crystal & system & theory & remark & work function of the surface without the monolayer [eV] \\
\hline
adsorbate-free Al(111) surface & ordered monolayer of the amine C8H19N (R-NH2 → RNH2*, R = octyl), surface density 4.15 molecules per nm², 2 in each cell & r²SCAN+rVV10 on rev-vdW-DF2 geometries & not checked against measurements & 4.15 \\